First-principles data

Task: estimate the r²SCAN+rVV10 result for Pa2SnO6 (space group P-31m).
Answer: volume 16.3 Å³ per atom

Q: What does PBEsol give for the (211) surface of cubic niobium gallium telluride (Nb₆GaTe) (space group Pm-3, cubic)?
A: The work function is 3.85 eV.